Computed values

Calculations on Se incorporated on the S sublattice in tetragonal TiS<sub>2</sub> in I4<sub>1</sub>/amd, No. 141 (1 in 32) with r2SCAN-L (remark: doubtful: it includes the strain energy of another functional's geometry) yield a substitutional energy of 0.39 eV.
With GGA-PBEsol, we obtain for Zr incorporated on the Ir sublattice in CsCl-type IrAl (1 in 16) a substitutional energy of 2.85 eV.
With GGA-PBEsol, we obtain for Cd incorporated on the Zn sublattice in tetragonal Pd<sub>9</sub>Cu<sub>2</sub>Zn in P4/mmm, No. 123 (1 in 4) a substitutional energy of 0.35 eV.
Calculations on B incorporated on the N sublattice (site 2 of 3) in trigonal Hf<sub>5</sub>TiC<sub>3</sub>N<sub>3</sub> in P3m1, No. 156 (1 in 9) with MACE-MPA-0 (machine-learned potential) yield a substitutional energy of 2.40 eV.
Calculations on Sb incorporated on the Se sublattice (site 2 of 3) in monoclinic Zn<sub>6</sub>S<sub>2</sub>Se<sub>3</sub>Te in Cm, No. 8 (1 in 9) with GGA-PBEsol yield a substitutional energy of 2.44 eV.
Calculations on Zn incorporated on the Co sublattice in tetragonal Ba<sub>2</sub>CoAgN in P4/mmm, No. 123 (1 in 6) with PET-OMat-S (machine-learned potential) (remark: doubtful: the cells may differ in a second way, such as a distortion that only some of them made, so their differences needn't come from the stated change) yield a substitutional energy of 0.73 eV.
With BEEF-vdW, we obtain for Cr incorporated on the Al sublattice in Heusler NbRu<sub>2</sub>Al (1 in 8) (remark: doubtful: it includes the strain energy of another functional's geometry) a substitutional energy of 2.52 eV.
Calculations on As incorporated on the Se sublattice (site 3 of 8) in trigonal Zr<sub>2</sub>SnPtSe<sub>8</sub> in P3m1, No. 156 (1 in 32) with r2SCAN+D3(BJ) yield a substitutional energy of 2.05 eV.
Calculations on Ga incorporated on the Al sublattice in cubic TaRuCoAl in F-43m, No. 216 (1 in 8) with GGA-PBEsol yield a substitutional energy of 0.51 eV.
Calculations on In substituting for Mg in MgGeP2 in I-42d (1 in 10) with GGA-PBEsol yield a substitutional energy of 1.51 eV.
Calculations on Pt incorporated on the Sb sublattice in rhombohedral Sb<sub>2</sub>Se<sub>2</sub>Te in R-3m, No. 166 (1 in 26) with r2SCAN+D3(BJ) yield a substitutional energy of 0.57 eV.
With OFR2, we obtain for P incorporated on the B sublattice in rhombohedral La<sub>2</sub>Pd<sub>6</sub>B in R-3m, No. 166 (1 in 4) (remark: doubtful: it includes the strain energy of another functional's geometry) a substitutional energy of -1.02 eV.
With PET-OMat-S (machine-learned potential), we obtain for Te substituting for P (next to 3 Cu and 6 Mn) in La2Cu9Mn3P7 in P-6 (1 in 14) (remark: not the ground state) a substitutional energy of 1.25 eV.
Calculations on Nb incorporated on the Ti sublattice in cubic TiMnCoPt in F-43m, No. 216 (1 in 8) with GGA-PBEsol yield a substitutional energy of 1.02 eV.
With BLYP, we obtain for Zr substituting for Y in LaYOs4 in F-43m (1 in 4) (remark: doubtful: it includes the strain energy of another functional's geometry) a substitutional energy of 0.32 eV.
With LDA, we obtain for Bi incorporated on the Mg sublattice in orthorhombic MgCuSnS<sub>4</sub> in Imma, No. 74 (1 in 4) (remark: doubtful: it includes the strain energy of another functional's geometry) a substitutional energy of 1.55 eV.
With rVV10, we obtain for Ta incorporated on the Sn sublattice (3-fold site) in monoclinic Sn<sub>3</sub>O<sub>4</sub> in P2<sub>1</sub>/c, No. 14 (1 in 12) (remark: doubtful: the cell isn't fully relaxed) a substitutional energy of 0.41 eV.
With GGA-PBEsol, we obtain for Re incorporated on the Si sublattice in C54-TiSi<sub>2</sub> (1 in 24) a substitutional energy of 1.84 eV.
With GGA-PBEsol, we obtain for As incorporated on the Sb sublattice in tetragonal TiCu<sub>2</sub>Sb in P4/mmm, No. 123 (1 in 8) a substitutional energy of -0.38 eV.
Calculations on Ge incorporated on the Ga sublattice (site 2 of 6) in a sheet of Ga<sub>6</sub>Te<sub>5</sub>Se (1 in 18) with r2SCAN+D3(BJ)-ATM (remark: doubtful) yield a substitutional energy of 1.49 eV.
Calculations on S incorporated on the Se sublattice (site 1 of 3) in a sheet of GaSe (1 in 18) with GGA-PBEsol yield a substitutional energy of -0.17 eV.
Calculations on Pd substituting for Pt in YPt2B in P3212 (1 in 18) with TM (remark: doubtful: it includes the strain energy of another functional's geometry) yield a substitutional energy of 0.46 eV.
With PET-OMat-S (machine-learned potential), we obtain for Ge incorporated on the N sublattice in hexagonal La<sub>4</sub>NS<sub>3</sub>Cl<sub>3</sub> in P6<sub>3</sub>mc, No. 186 (1 in 4) a substitutional energy of 5.88 eV.
With rVV10, we obtain for V substituting for Ti in SnTiO3 in P-1 (1 in 6) (remark: doubtful: it relaxed to a cell whose proportions differ from the given one's by over 8%) a substitutional energy of 2.34 eV.
Calculations on Bi substituting for Sn (next to 3 Ni and 3 Pd) in PdAuNiSn2 in P3m1 (1 in 12) with r2SCAN+SOC (remark: doubtful: it includes the strain energy of another functional's geometry) yield a substitutional energy of 1.07 eV.
With r2SCAN+D3(BJ), we obtain for In substituting for Si in V2Si2O7 in C2/m (1 in 6) (remark: doubtful: it includes the strain energy of another functional's geometry) a substitutional energy of 4.44 eV.
With HSE, we obtain for C incorporated on the B sublattice in tetragonal W<sub>2</sub>FeB<sub>2</sub> in P4/mbm, No. 127 (1 in 12) (remark: doubtful: it includes the strain energy of another functional's geometry) a substitutional energy of 2.30 eV.
With vdW-DF-C09, we obtain for Rh incorporated on the Ir sublattice in orthorhombic CuNiIrS<sub>4</sub> in Imma, No. 74 (1 in 4) (remark: doubtful: it includes the strain energy of another functional's geometry) a substitutional energy of -0.39 eV.
Calculations on Pb substituting for Al in ScAu2Al in Fm-3m (1 in 8) with r²SCAN yield a substitutional energy of 0.95 eV.
With GGA-PBEsol, we obtain for Zn substituting for Ga in V2RhGa in I4/mmm (1 in 8) a substitutional energy of 0.79 eV.
With HSE, we obtain for K substituting for Na in NaVO2F2 in P21 (1 in 4) (remark: doubtful: it includes the strain energy of another functional's geometry) a substitutional energy of 0.04 eV.
Calculations on Co incorporated on the Rh sublattice in rhombohedral Y<sub>2</sub>Ir<sub>3</sub>Rh in R-3m, No. 166 (1 in 4) with GGA-PBEsol yield a substitutional energy of 0.57 eV.